First-principles data

The initial uptake of dicarbonyl(methylcyclopentadienyl)(nitrosyl)molybdenum after the inhibitor acetylacetone (enol) (100 Pa; a full layer wherever it stays) on uncovered W(110) vs. NH₂/NH-terminated amorphous Si₃N₄ (4.3 and 4.3 per nm² respectively) (precursor at 10 Pa) was studied in transition-state theory on r2SCAN+rVV10 (no better than guessing on published processes) (remark: this method missed its lab check on sticking probabilities; first steps on ideal surfaces, not a film's selectivity; one patch of a glass that a learned potential made; the slab has a lower form; this approach missed its lab check on selectivity; uptake on W(110) is rough), where its log10 uptake rate on W(110) minus log10 uptake rate on Si₃N₄ at 150 °C equals -0.3, its log10 uptake rate on W(110) minus log10 uptake rate on Si₃N₄ at 250 °C equals -0.8 and its log10 uptake rate on W(110) minus log10 uptake rate on Si₃N₄ at 350 °C equals -1.2.
The reaction HfCp2Cl2 → Hf(C5H5)Cl2* + C5H5* (HfCp2Cl2 = dichlorobis(cyclopentadienyl)hafnium) on clean TiN (100) facet (1.16 nm² cell) was studied in RPBE//r2SCAN+rVV10 (remark: r2SCAN+rVV10 missed its lab check on barriers; the path was followed in a higher electronic state), where its ΔE‡ (from the adsorbed state) equals 1.62 eV and its E_TS − E(separated reactants) equals 1.84 eV.
Al on Mg's site in MgO in Fm-3m (charge +1) was studied in r²SCAN, where its off-centre shift of aluminum relative to the lattice site equals 0.00 Å.
An O atom (bonded to 2 In and 1 Ga; 3.94 Å from the defect) at an O vacancy (charge 0; the missing O was bonded to 3 In; nearest metals In at 1.7 Å, In at 2.1 Å, In at 2.1 Å, In at 3.1 Å and In at 3.6 Å) in amorphous In-Ga-Zn-O (In:Ga:Zn = 10:1:1) was studied in LAK on r2SCAN geometries (remark: such values missed their lab check; a learned potential made the glass), where its ¹⁷O quadrupole coupling C_Q (eQV_zz/h) equals 4.16 MHz.